Calculated properties

formula	symmetry	system	theory	remark	result
copper	Fm-3m	kink in the [011]-oriented step on the (100) surface, non-reconstructed (11 -2 1) vicinal model, 7.6 Å between kinks, 9.3 Å terraces	LDA on rescaled PBEsol geometries	the same calculation in r2SCAN+rVV10 missed its lab check; not converged with the slab's thickness or the k-mesh	average thermal kink spacing estimated at 25 °C for non-interacting kinks 44 nm; average thermal kink spacing estimated at 200 °C for non-interacting kinks 5.3 nm
Si₂H₆* + F* → SiH₃SiH₂* + HF* on Si-terminated tetragonal WSi₂(112) at a precoverage of 14.5 F/nm²	-	simulation cell of 1.24 nm² in the surface plane	optB88-vdW//rev-vdW-DF2	the same calculation in rev-vdW-DF2 missed its lab check on clean surfaces' barriers; the surface itself rearranges; the layer rearranges into a lower form than its reference; the layer has a lower arrangement that the search missed; the layer rearranges into a higher form than its reference, and a lower one may exist; may include a further rebuilding of the surface	energy barrier measured from the isolated adsorbed reactants 2.51 eV
a single Pt adatom on monolayer WSe2 under 3% of biaxial tension	-	-	transition-state theory on rev-vdW-DF2 with r2SCAN+rVV10's prefactor	the same calculation in r2SCAN+rVV10 missed its lab check on barriers	site-to-site jump frequency per path along the easiest direction at 25 °C 10 s⁻¹; site-to-site jump frequency per path along the easiest direction at 100 °C 2300 s⁻¹; site-to-site jump frequency per path along the easiest direction at 250 °C 1e+06 s⁻¹; site-to-site jump frequency per path along the easiest direction at 400 °C 3.1e+07 s⁻¹
TiRu	Pm-3m	Ti-site Ag, chemical-potential range limited by precipitation of the pure elements or by vacancies forming spontaneously, without other compounds as competing phases	RPBE on r2SCAN geometries	not checked against measurements; may not be converged with the cell's size	defect formation energy of dissolved Ag, Ru-rich chemical potentials, bulk Ag reference 1.05 eV; defect formation energy of dissolved Ag, Ti-rich chemical potentials, bulk Ag reference 2.53 eV
amorphous InGaZnO₄ cooled from the melt at 270 K/ps	-	O atom (bonded to 3 In and 1 Ga; 3.91 Å from the defect) at an O vacancy with one H 2.7 Å away (charge -1; as H on metal; the missing O was bonded to 1 In, 1 Ga and 1 Zn; the metals nearest to the vacant site are In at 1.3 Å, Ga at 1.6 Å, Zn at 2.7 Å, In at 3.1 Å and Ga at 3.4 Å)	HSE06 on r2SCAN geometries	such values missed their lab check; a learned potential made the glass; metals trap two of the electrons, and in HSE06 such forms are almost never as stable as charge +1	¹⁷O quadrupole coupling C_Q (eQV_zz/h) -1.57 MHz
amorphous In-Ga-Zn oxide (In:Ga:Zn = 4:1:1)	-	O atom (of a hydroxyl; neighbours In at 2.11 Å (which has 6 O), In at 2.29 Å (6 O), In at 2.38 Å (6 O); H at 0.980 Å; 0.98 Å from the defect) at interstitial H (charge +1; as a hydroxyl; nearest metals In at 2.4 Å, In at 2.6 Å, In at 2.7 Å, Ga at 2.8 Å and Ga at 2.8 Å)	DFT (r2SCAN)	not checked against measurements; a learned potential made the glass; includes a lasting rearrangement of the glass; without the cell's charged background, about 0.2 eV higher per unit of positive charge; with the core hole its sign may differ	initial-state oxygen 1s core-electron binding energy minus its mean value in the film without defects 0.40 eV; initial-state O 1s core-level shift (CLS) from the same atom's binding energy in the pristine structure 1.18 eV
amorphous mixed oxide of indium, gallium and zinc in the atomic proportions 1:3:6	-	Ga atom (bonded to 4 O; 3.87 Å from the defect) at an O vacancy (charge 0; the missing O was bonded to 1 Ga and 2 Zn; nearest metals Zn at 1.3 Å, Ga at 1.6 Å, Ga at 2.8 Å, Zn at 2.9 Å and Zn at 3.4 Å)	DFT (r2SCAN)	not checked against measurements; a learned potential made the glass; with the core hole its sign may differ	initial-state gallium 1s core-electron binding energy minus its mean value in the film without defects 0.28 eV; initial-state Ga 1s core-level shift (CLS) from the same atom's binding energy in the pristine structure -0.07 eV
non-crystalline Al₂SiO₅	-	reaction Si-O + H2 → Si-H + H-O of one molecule with one Si-O bond, at the TS of a bond of 1.62 Å taken as typical, attacked Si having 5 O neighbours, leaving O having 1 Si and 2 Al neighbours at 93° and 132° from the bond	r2SCAN+rVV10	a learned potential made the glass; other bonds change too; the attacked bond doesn't fully break	Si–O distance for the scissile bond (attacked to departing atom) 1.74 Å; interatomic distance from the attacked Si center to the attacking H of the reacting molecule 2.49 Å; attacking hydrogen–transferred hydrogen separation 1.30 Å; O(leaving)–H(transferred) distance 1.04 Å
the reaction CH4* → CH3* + H* on Al/Cu-terminated η2-CuAl(001) (axes b < c < a)	-	-	RPBE//rev-vdW-DF2	not checked against measurements	reaction energy at infinite separation of the adsorbed species 0.10 eV
IrTa	Pmma	-	r2SCAN with spin–orbit coupling	not checked against measurements; the lattice has imaginary phonons at 295 K in one or more functionals	specific Sharvin conductance, (001) plane 0.687 ×10¹⁵ S/m²; specific Sharvin conductance, (100) plane 0.537 ×10¹⁵ S/m²; specific Sharvin conductance, (010) plane 0.953 ×10¹⁵ S/m²; specific Sharvin conductance, (110) plane 0.950 ×10¹⁵ S/m²; specific Sharvin conductance, (101) plane 0.679 ×10¹⁵ S/m²; specific Sharvin conductance, (011) plane 0.944 ×10¹⁵ S/m²
fluorinated monoclinic ZrO2(-111), with 18.0 F per nm²	-	reaction Zr* + 4 F* + 4 CH3COOH(g) → Zr vacancy + Zr(CH3COO)4(g) + 4 HF(g) at a top Zr atom (originally bonded to 6 F; already out on the surface, 6.4 Å from its lattice site), in a rebuilt form of the surface, 1.33 nm² cell	HSE06-D3(BJ)//r2SCAN+rVV10	r2SCAN+rVV10 missed its lab check on which materials etch; the surface has many rebuilt forms, and lower ones may exist; the surface is metastable, as it has a lower form	net reaction energy per atom removed 2.96 eV
pristine ruthenium (0001) substrate	-	C atom (bonded to 2 H, N and C; one of 2 alike) of intact adsorbed HNEt2, areal coverage of 0.99 per square nanometer	r2SCAN on r2SCAN+rVV10 geometries	-	initial-state Bader charge of C (no core hole) 0.31 e; atoms-in-molecules (AIM) charge on C with the core vacancy present and its charge counted -0.77 e; Bader electron gain ΔN of the adsorbate in response to core ionization (overestimates the transferred charge) 0.42
rocksalt magnesium oxide	-	Mg-site Li, M_tot = 1 μ_B at q = 0, M_tot = 0 μ_B at q = -1	hybrid DFT (HSE06)	from an extrapolated curve; such values missed their lab check	lattice relaxation energy in charge state 0, starting from the relaxed structure of charge state -1 0.82 eV; dimensionless Huang–Rhys coupling constant S for the defect relaxing in charge state 0 from its charge -1 geometry 13
A-lanthanum oxide	-	O-site N, overall spin moment 1 μB when the defect charge is +4, 2 μB when it is +3, metastable arrangement when it is +4	HISS	may be a broken-symmetry spin state; one charge is never the lowest (negative U); such values missed their lab check	FWHM at 0 K of the luminescence from electron capture by a centre of charge +4 0.47 eV
As dangling bond backed by two Ga and one As, near the Al₂O₃/As-terminated GaAs(001) interface	-	1.2 Å into the GaAs from interface 1, the upper As-terminated (001) face of GaAs against Al2O3, total charge 0, reaction: As• + HF → As-F + H	HISS	one path at one site in one model; the dangling bond's spin starts on another atom; the released atom ends up bonded, not free; an end point may not be fully relaxed; the path dips below its start; not checked against measurements	initial-state energy on the reaction path, measured from the bare neutral dangling bond and isolated HF -0.32 eV
the gas-phase dissociation SiCl3(hfac) → SiCl3 + hfac	-	hfac: hexafluoroacetylacetonato	ωB97M-V//ωB97X-D3(BJ)	not checked against measurements	BDE(0 K) 4.29 eV
RuF₅* → RuF₄* + F* on Ru-precovered, Al-terminated RuAl(100) (22.3 Ru/nm²)	-	simulation cell of 1.07 nm² in the surface plane	harmonic transition-state theory on optB88-vdW//rev-vdW-DF2	the same calculation in rev-vdW-DF2 missed its lab check on clean surfaces' barriers; the layer rearranges into a lower form than its reference; an adsorbed state may be short-lived; it may split as it lands; the layer has a lower arrangement that the search missed; counts from the reactant's rearranged layer; the layer is metastable; may be too fast, as any rise to the separated fragments isn't counted; further bonds break past the saddle	log10 k_fwd (s⁻¹) at 200 °C 4.3; log10 k_fwd (s⁻¹) at 300 °C 5.8; log10 k_fwd (s⁻¹) at 400 °C 6.9
reaction Co(tmeda)Cl2(g) + 2/3 BH3(g) → Co(s) + CH3N(CH3)CHCHN(CH3)CH3(g) + 2/3 BCl3(g) + 2 H2(g)	-	tmeda: tetramethylethylenediamine	optB88-vdW//rev-vdW-DF2	this method missed its lab check, putting depositions too far uphill	ZPE-uncorrected reaction energy (electronic energies only) 0.31 eV; ΔrG at 200 °C, pi = 1 bar for every gas -1.28 eV; ΔrG at 300 °C, pi = 1 bar for every gas -1.53 eV; ΔrG at 400 °C, pi = 1 bar for every gas -1.79 eV
pristine NiSi(010) in the Pnma setting with b as the smallest lattice parameter	-	surface Ni atom (bonded to 4 Si, and to 2 C of the adsorbate; 0.1 Å above the adsorbate-free surface's top heavy atom) beside intact adsorbed Ru(EtCp)2, areal coverage of 0.44 per square nanometer	r2SCAN ΔSCF on r2SCAN+rVV10 geometries	its lab check passed, but had no case like this; the thin slab distorts; the surface is metastable, as it has a lower form; partly dissociated, with a bond stretched by over 18%; its calibration, in a metal, may not carry over	Ni 2p3/2 core-level binding energy relative to EF (calibrated against one experimental peak) 852.98 eV
alpha-Al2O3	R-3c	Na on Al's site, net spin 2 μB at charge +2 and 3 μB at charge +1, in a metastable form at charge +1	HISS	the spin is unsure; a lower electronic state was found; from an extrapolated curve; such values missed their lab check	lattice relaxation energy in charge state +2, starting from the relaxed structure of charge state +1 6.54 eV; dimensionless Huang–Rhys coupling constant S for the defect relaxing in charge state +2 from its charge +1 geometry 75
monoclinic zirconia	P2₁/c	N–La complex (N_{O}–La_{Zr}), charge +3, spin 1/2, on the O site with 3 Zr at a mean 2.09 Å, about C1 symmetry, nucleus: Zr with 7 O at 2.04 to 2.31 Å, 3.08 Å from the atom with the most spin	hybrid DFT (HSE06)	the isotropic part lacks core polarization	b(⁹¹Zr) (axial hf coupling, A∥ = a + 2b) -2.39 MHz
reaction Rh(acac)(cod)* → Rh(cyclo[CCH2CH2CHCHCH2CH2CH])(acac)* + H* on Rh(211) precovered with 1.1 acac per nm²	-	1.78 nm² cell, acac: acetylacetonate, cod: 1,5-cyclooctadiene	RPBE//rev-vdW-DF2	-	transition-state energy referenced to the vapour-phase reactant 0.65 eV
antipolar orthorhombic (Pbca) ZrO2 with N on 3.12% of the anion sites and Cl on 3.12% of the anion sites	-	stress-free, Zr32O60N2Cl2 cell	r2SCAN+rVV10	-	effective coordination number of chlorine 3.1; average bond length of Cl 2.509 Å
H₂PO₄⁻-mediated cleavage of the Si-O bond of Si(OH)₂F-OH in water	-	3 extra explicit H2O, [etchant] = 1 M, associative alternative to the lowest pathway found	r2SCAN-D4/SMD//B3LYP-D4	this method missed its lab check	maximum Gibbs energy rise from the reactants or any minimum to a later transition state at 25 °C 38.7 kJ mol⁻¹
cubic yttrium oxide	Ia-3	Y-site Ru, 8a site, 6-fold coordinated by O, average neighbour distance 2.28 Å, at the chemical potentials giving the lowest formation energy, μ_Ru = 0 eV and μ_Y = -6.74 eV referenced to the elements	r2SCAN with HSE06 band edges	not converged with the cell's size; not checked against measurements	formation energy E_f of the defect with charge +3 for a Fermi level at the top of the valence band -3.79 eV
amorphous In-Ga mixed oxide with a molar In-to-Ga ratio of 3:1	-	O atom (bonded to 3 In and 1 Ga; 3.47 Å from the defect) at an O vacancy holding two H (charge +2; as one H on metal and a hydroxyl; the missing O was bonded to 4 In; nearest metals In at 2.2 Å, In at 2.2 Å, In at 2.2 Å, In at 2.7 Å and In at 3.8 Å)	DFT (r2SCAN)	not checked against measurements; a learned potential made the glass; without the cell's charged background, about 0.2 eV higher per unit of positive charge; with the core hole its sign may differ	initial-state oxygen 1s core-electron binding energy minus its mean value in the film without defects 0.33 eV; initial-state O 1s core-level shift (CLS) from the same atom's binding energy in the pristine structure 0.10 eV
OH⁻-mediated Sn–O bond scission in the SnO₂ model cluster Sn(OH)₃-OSn(OH)₃ in water	-	hydrolytic pathway, 1 M etchant, 4 added explicit waters	ωB97M-V/C-PCM//B3LYP-D4	this method missed its lab check; includes the metal's uptake of water; the metal may hold too few waters; forms with a further bridge, which can be much lower, were left out	Gibbs energy change ΔG for forming the prereaction complex from the separated reactants at 25 °C -177.9 kJ mol⁻¹; G(TS) − ΣG(isolated reactants) for Sn–O bond cleavage at 25 °C -128.2 kJ mol⁻¹; Gibbs free energy of the product complex relative to the separated reactants at 25 °C -149.9 kJ mol⁻¹
CHN(CH)CH₂CHN* dissociation to CHN(CH)CHCHN* + H* on the CoSi₂(110) surface exposing both Co and Si	-	-	rev-vdW-DF2	this method missed its lab check	activation energy from the adsorbed reactant 0.89 eV
silanol-terminated SiO₂ (α-cristobalite, (101) face) with 4.9 single ≡Si–OH sites per nm²	-	N atom (in F4H3N2W; bonded to 2 H, N and W) of the adsorbed product of the step O-WF5* + N2H4 → O-WF4(NHNH2)* + HF (earlier: WF6 binds at O-H and loses F as HF), areal coverage of 0.61 per square nanometer	r2SCAN on r2SCAN+rVV10 geometries	the product may have lower forms	initial-state Bader charge of N (no core hole) -0.79 e; atoms-in-molecules (AIM) charge on N with the core vacancy present and its charge counted -1.00 e; Bader electron gain ΔN of the adsorbate in response to core ionization (overestimates the transferred charge) 0.14
tetragonal SnO₂ (P42/mnm) with 3.12% of the O atoms replaced by I (1.7×10²¹ cm⁻³)	-	neutral-dopant supercell, cell held at the pristine r2SCAN lattice, mirror-only site symmetry, spin-orbit coupling omitted	TASK on r2SCAN geometries	not checked against measurements; the host is distorted throughout the cell; another form is close in energy, and other methods may prefer it	calculated average position of the impurity-derived gap band with respect to the valence band top 0.47 eV; calculated bottom of the impurity band in the band gap, measured from the valence band maximum 0.34 eV; calculated in-gap impurity band top (VBM = 0) 0.60 eV; in-gap impurity band filling 100 %; I contribution to the impurity band in the band gap 28 %; weight of the in-gap impurity band on the neighbors of I 5 %
short-circuited Mo(110)/ZrO₂(001)/Mo(110) capacitor with a polar Pca2_1 film	-	8 cation planes thick, bcc Mo strained to fit the film, abrupt single-domain model, polarization counted from cubic fluorite, with 1/2 O removed and 1/2 N added for each outermost cation at its top interface, polarized toward the top interface, planes counted from the interface that the polarization points away from	r2SCAN+rVV10	not checked against measurements	DOS at the Fermi level in cation layer 1 0.10 per eV per cation; DOS at the Fermi level in cation layer 2 0.0072 per eV per cation; DOS at the Fermi level in cation layer 3 0.00045 per eV per cation; DOS at the Fermi level in cation layer 4 6.9e-05 per eV per cation; DOS at the Fermi level in cation layer 5 0.00028 per eV per cation; DOS at the Fermi level in cation layer 6 0.0035 per eV per cation
pristine (110) facet of W	-	ordered monolayer of the phosphonic acid C11H23O3P (R-PO(OH)2 → RPO3H* + ½ H2, R = undec-10-enyl), packing density 3.54 molecules/nm², 1 per supercell	rev-vdW-DF2	this kind of calculation missed its lab check; such tilts were far too large	tail tilt angle θ from the surface normal 52 °